DFT results

Compound; Theory; Slope of SFE versus solute concentration [mJ/m² per at.%]; Stacking fault energy of the pure metal [mJ/m²]; Solute misfit volume [Å^3]
sodium in copper; r²SCAN; -2.788; 51.074; 7.102
indium in copper; r²SCAN; -5.082; 51.074; 9.811
Si in Ru; r²SCAN; -31.349; 702.062; -1.008
potassium in silver; r²SCAN; -1.676; 18.212; 15.144
Mn in Au; r²SCAN; 0.444; 32.428; -1.854
strontium in silver; r²SCAN; -1.800; 18.212; 18.177
Al in Ti; r²SCAN; -15.318; 349.498; -2.361
calcium in gold; r²SCAN; -2.310; 32.428; 7.262
rhodium in copper; r²SCAN; 2.220; 51.074; 2.984